| crystal | system | method | remark | result |
|---|---|---|---|---|
| Si dangling bond (backed by two O and one Si) with added S near the interface of SiO2 on Si(001) (model 2) | in the amorphous SiO$_{2}$, 0.9 Å away from interface 1 | HISS | one site in one model; one charge is only metastable; a lower structure may be missing; the passivant also bonds to other atoms; includes a wider rearrangement of the stack; its rebonding leaves an atom further out short of a bond; the same calculation in HSE06 missed its lab check | (+1/0) charge transition level above the Si VBM -1.46 eV |
| V_Si near the interface of HfO$_{2}$/SiO$_{2}$ on Si(110) | Si side of interface 1 (upper Si(110) face adjoining SiO$_{2}$), depth 6.5 Å, site with 4 Si neighbors | TASK | one site in one model; a nearby site is lower; a lower state of another sort isn't counted; the same calculation in HSE06 missed its lab check | (-1/-2) charge transition level above the Si VBM 0.74 eV |